First-principles data

Crystal & Theory & Remark & Adatom binding energy at the foot of the step, relative to the free atom (negative if bound) [eV] \\
\hline
a single Ag adatom at a B step (with a triangular microfacet) of Cu(111) & r2SCAN+rVV10 & this method missed its lab check on metal adatoms & -3.270 \\